With hybrid DFT (HSE06), we obtain for Zn₂BeTeSe₂ (space group Cm, No. 8) a theoretical band-gap energy of 2.3 eV.

With vdW-DF3-opt2, we obtain for a two-dimensional crystal of ScSe₂ (space group P-1, No. 2) (2-layer stack) a theoretical band-gap energy of 1.4 eV.

With hybrid DFT (HSE06), we obtain for Co₂TiSe₃ (space group P2₁/m, No. 11) a theoretical band-gap energy of 0.0 eV.

With HISS, we obtain for the (10-10) surface of La3NiSn (space group P63/mmc) (12.8 Å film) a theoretical band-gap energy of 0.0 eV.